First-principles data

compound; space group; case; theory; remark; result
amorphous In-Ga mixed oxide with a molar In-to-Ga ratio of 1:2; -; "O atom (bonded to 1 In and 2 Ga; 2.04 Å from the defect) at interstitial H (charge +1; as a hydroxyl; nearest metals Ga at 2.4 Å, In at 2.6 Å, In at 2.7 Å, In at 3.0 Å and Ga at 3.1 Å)"; LAK on r2SCAN geometries; "such values missed their lab check; a learned potential made the glass"; ¹⁷O QCC (C_Q) 4.34 MHz
polar orthorhombic HfO₂; Pca2₁; defect pair of hydrogen at an interstitial site and strontium at the hafnium position, charge -3, C1 symmetry, local vibrational mode: the 2nd highest of 3; r2SCAN; -; "change in harmonic wavenumber upon deuteration at the defect's H site -356.2 1/cm; ν(H)/ν(D) (harmonic, H → D at the defect) 1.381"
a single W adatom on Ru(0001) with Pd in a quarter of its top layer; -; -; PBEsol; "not checked against measurements; the added element's arrangement is assumed"; minimum activation energy for surface diffusion by hopping 1.676 eV
GaP; -; arsenic at the gallium position, net magnetization 0 μB (q = 0), 1 μB (q = -1); HSE06; -; "total mass-weighted distortion ΔQ (0/-1) 5.19 amu^½ Å; largest atomic displacement between the 0 and -1 charge states 0.55 Å"
gaseous SH(NEtMe); -; name: (ethylmethylamido)hydridosulfur; binary-encounter-Bethe (BEB) theory on G0W0 levels//ωB97X-D3(BJ); not checked against measurements; "total EI cross section (70 eV) 15.5 Å²; total EI cross section (100 eV) 14.9 Å²; total EI cross section (200 eV) 11.7 Å²; total EI cross section (500 eV) 6.74 Å²; total EI cross section (1000 eV) 4.06 Å²"
CaMgSi₂O₆ in non-crystalline form; -; reaction Ca-O + H2 → Ca-H + H-O of one molecule with one Ca-O bond, at one 2.45 Å bond picked for a low product, with the attacked Ca bonded to 5 O, and the leaving O to 1 Si, 1 Mg and 1 Ca at angles of 98° and 137° to the bond; r2SCAN on r2SCAN+rVV10 geometries; "barely checked against measurements; a learned potential made the glass; other bonds change too; probably about 0.2 eV too low, to judge by coupled cluster on molecules; the search is unsure in glasses with a metal; includes the molecule's move from another atom, where it may react more easily"; activation energy Ea from the lowest-energy pre-reaction state at the bond 0.98 eV
hexagonal La2O3; P-3m1; Fe on La's site, net spin 7 μB at charge +2 and 6 μB at charge +1; HISS; such values missed their lab check; "photon energy of vertical emission on electron capture at charge +2, if radiative 3.39 eV; vertical optical transition energy for electron ionization at q = +1 5.89 eV"
clean anatase TiO₂(101); -; "C atom (bonded to H and 2 C, and to Ti of the surface; one of 2 alike) of intact adsorbed MgCp2, adsorbate coverage of 0.86 per nm²"; HSE06 ΔSCF on r2SCAN+rVV10 geometries; "its lab check passed, but had no case like this; partly dissociated, with a bond stretched by over 18%"; BE(C 1s) relative to E_vac of the surface prior to adsorption (single-line experimental calibration) 288.69 eV
perovskite SrTiO3 with 4 Ba for Sr in 8 formula units; -; one quasi-random cell, (111) film clamped to the lattice of SrRuO3, space group Cc, pseudocubic axes a ≤ b ≤ c; r2SCAN+rVV10; "not checked against measurements; for one orientation of the dopants; omits the quantum motion that keeps real SrTiO3 non-polar; includes local shifts around the defects"; "polar displacement parallel to a averaged over titanium sites 0.063 Å; average polar shift of Ti in the b direction 0.063 Å; average polar shift of Ti in the c direction 0.066 Å"
aqueous TaO(OH)₂-OTaO(OH)₂ + F⁻ reaction (Ta–O cleavage, Ta₂O₅ cluster model); -; 1 further explicit water, [etchant] = 1 M, path with the metal binding the incoming group first; ωB97M-V/SMD//B3LYP-D4; "this method missed its lab check; the change with temperature is unreliable; the metal has fewer neighbors than in many solids, so may react far more easily than its film; the metal may hold too few waters; with so few waters the barrier may be far off; ωB97M-V's barriers on metals are below measured ones; forms with a further bridge, which can be much lower, were left out"; "largest free energy barrier at 80 °C measured from the reactants or any preceding minimum 47.5 kJ mol⁻¹; log10(k_Eyring/s⁻¹) per bond at 80 °C with 1 mol/L etchant 5.8"
a-InGaZnO (In:Ga:Zn = 4:1:1); -; In atom (bonded to 6 O at 2.09 to 2.27 Å), quenched sample no. 6, free of defects; HSE06 on r2SCAN geometries; "such values missed their lab check, which had only other elements; a learned potential made the glass"; indium-115 quadrupolar coupling C_Q 160 MHz
amorphous Ga-Zn mixed oxide with a molar Ga-to-Zn ratio of 2:1; -; "O atom (bonded to 2 Ga and 1 Zn; 3.55 Å from the defect) at an O vacancy (charge +2; the missing O was bonded to 2 Ga and 1 Zn; nearest metals Ga at 1.9 Å, Ga at 2.1 Å, Zn at 2.5 Å, Ga at 3.4 Å and Ga at 3.5 Å)"; r2SCAN; "such values missed their lab check; a learned potential made the glass; the sign means little, as η is near 1"; "¹⁷O QCC (C_Q) -3.19 MHz; quadrupole asymmetry parameter η 0.93"
rhombohedral BaTiO₃; -; germanium at the titanium position; r2SCAN; this charge state isn't settled; Bader charge on Ge for defect charge state q = +2 2.52 e
P at the coincidence interface of W(001) with TiN(001); -; one solute atom per 0.80 nm², matched at 8:9 surface cells, rotated by 45°, TiN strained by -0.2% and -0.2%; PBEsol; "the same calculation in r2SCAN missed its lab check; an idealized interface, with no sites tried inside the TiN"; change in Griffith work of interfacial separation per solute atom (Rice-Wang, negative if embrittling), solute on the tungsten fracture surface -1.73 eV
amorphous Ga-Zn oxide (Ga:Zn = 5:1); -; "O atom (bonded to 3 Ga; 3.10 Å from the defect) at an O vacancy holding two H (charge +2; as one H on metal and a hydroxyl; the missing O was bonded to 3 Ga; nearest metals Ga at 1.6 Å, Ga at 2.6 Å, Ga at 3.0 Å, Ga at 3.3 Å and Ga at 3.3 Å)"; HSE06 on r2SCAN geometries; "such values missed their lab check; a learned potential made the glass"; ¹⁷O QCC (C_Q) 6.17 MHz
(2×2) adatom and rest-atom reconstruction of bare Si(111); -; Cl atom (bonded to Si of the surface) of reacted BCl3 (split into BCl2 (on Si) and Cl (on Si)), adsorbate coverage of 0.65 per nm²; HSE06 ΔSCF on r2SCAN+rVV10 geometries; "not checked against measurements; the real surface's full reconstruction is left out; other products may be lower"; EB(Cl 2p3/2) − EB(Cl 2p3/2, Cl bonded to B in BCl₃ gas) -2.94 eV
In₂O₃ (space group Ia-3) with 6.25% of the In atoms replaced by B (1.9×10²¹ cm⁻³); -; periodic supercell, dopant charge state q = 0, site next to 6 O, undoped r2SCAN cell parameters, site point group 1, SOC not included; TASK on r2SCAN geometries; "not checked against measurements; another form is close in energy, and other methods may prefer it"; "dopant-induced energy shift of the lowest-lying state split from the valence-band edge -0.016 eV; spectral weight (SW) of the lowest of the levels split from the top of the valence band 16 %; dopant-induced energy shift of the second-lowest-lying state split from the valence-band edge 0.084 eV; spectral weight of the second-lowest sublevel of the split valence band edge 36 %; third-lowest valence band edge sublevel shift on doping 0.326 eV; spectral weight of the third-lowest level into which the valence band edge splits 8 %"
ordinary Si-Si bond with one extra F, near the interface of Si₄O₅N₂ with Si(001); -; 0.1 Å into the a-Si₄O₅N₂ from interface 2; HSE06; "one site in one model; a lower state of another sort isn't counted; the defect moves or rebonds away from this site; includes a wider rearrangement of the stack; its depth differs with its charge; not checked against measurements"; fluorine binding energy referenced to the free atom for a Fermi level at the silicon conduction band edge (positive when bound) 4.09 eV
tungsten growth via WF₆(gas) + 3/2 (CH₃)₃CNH₂(gas) → W(solid) + 9/8 CH₃C(CH₂)CH₃(gas) + 3/2 HCN(gas) + 6 HF(gas); -; -; r2SCAN+rVV10//rev-vdW-DF2; this method missed its lab check, putting depositions too far uphill; "reaction energy without zero-point or thermal corrections 8.08 eV; reaction free energy ΔG(T = 200 °C, pi = 1 bar for each gas) 3.29 eV; reaction free energy ΔG(T = 300 °C, pi = 1 bar for each gas) 2.39 eV; reaction free energy ΔG(T = 400 °C, pi = 1 bar for each gas) 1.48 eV"
ZrN; Fm-3m; cleavage on the (110) plane, cut between atomic planes 1.62 Å apart, with Zr and N outermost on both sides; r2SCAN; r2SCAN probably overstates the clean faces' magnetism; "unrelaxed separation energy at an opening displacement of 0.15 Å 0.173 J/m2; unrelaxed separation energy at an opening displacement of 0.3 Å 0.595 J/m2; unrelaxed separation energy at an opening displacement of 0.45 Å 1.149 J/m2; unrelaxed separation energy at an opening displacement of 0.6 Å 1.752 J/m2; unrelaxed separation energy at an opening displacement of 0.8 Å 2.544 J/m2; unrelaxed separation energy at an opening displacement of 1.05 Å 3.425 J/m2"
gaseous CCl3I; -; name: trichloroiodomethane; G0W0@ωB97X-D3(BJ)//ωB97X-D3(BJ); -; "binding energy of the occupied level numbered 1 from the HOMO, degenerate sets counted once 10.2 eV; binding energy of the occupied level numbered 2 from the HOMO, degenerate sets counted once 11.6 eV; binding energy of the occupied level numbered 3 from the HOMO, degenerate sets counted once 12.2 eV; binding energy of the occupied level numbered 4 from the HOMO, degenerate sets counted once 13.1 eV; binding energy of the occupied level numbered 5 from the HOMO, degenerate sets counted once 15.7 eV; binding energy of the occupied level numbered 6 from the HOMO, degenerate sets counted once 16.4 eV"
a-InGaZnO (In:Ga:Zn = 2:1:2); -; O atom (neighbours Zn at 1.99 Å (which has 5 O), In at 2.18 Å (5 O), In at 2.24 Å (5 O), In at 2.26 Å (6 O)), quenched sample no. 6, free of defects; HSE06 ΔSCF on r2SCAN geometries; "not checked against measurements; a learned potential made the glass"; core-electron binding energy shift ΔCEBE of O 1s from the O mean in the defect-free film -0.10 eV
am-Ga₂O₃; -; "O atom (bonded to 2 Ga; 3.69 Å from the defect) at an O vacancy (charge 0; the missing O was bonded to 3 Ga; nearest metals Ga at 2.1 Å, Ga at 2.1 Å, Ga at 2.3 Å, Ga at 3.0 Å and Ga at 3.2 Å)"; LAK on r2SCAN geometries; "such values missed their lab check; a learned potential made the glass"; ¹⁷O QCC (C_Q) 5.19 MHz
gas-phase reaction MoH2Cp2 + SiCl(OSiH3)3 → MoH2CpCl + Si(OSiH3)3(cyclo[CHCHCHCHCH]); -; "second reactant: a molecular model of a chloride; surface modeled: silica"; transition-state theory with Eckart tunneling on ωB97M-V//ωB97X-D3(BJ); not checked against measurements; "log₁₀ of the second-order rate constant (cm³ molecule⁻¹ s⁻¹) in the infinite-pressure limit at 100 °C -44.6; log₁₀ of the second-order rate constant (cm³ molecule⁻¹ s⁻¹) in the infinite-pressure limit at 200 °C -38.9; log₁₀ of the second-order rate constant (cm³ molecule⁻¹ s⁻¹) in the infinite-pressure limit at 300 °C -35.0; log₁₀ of the second-order rate constant (cm³ molecule⁻¹ s⁻¹) in the infinite-pressure limit at 400 °C -32.3"